Computed values

monoclinic (P21/c) Hf0.5Zr0.5O2 with Al on 3.12% of the cation sites and P on 3.12% of the cation sites, stress-free, one quasi-random Hf15Zr15AlPO64 cell / r2SCAN+rVV10 / mean Born effective charge of Al: 3.46 e / mean Born effective charge of Hf: 5.17 e / mean Born effective charge of Zr: 5.22 e / mean Born effective charge of P: 4.14 e / mean Born effective charge of O: -2.55 e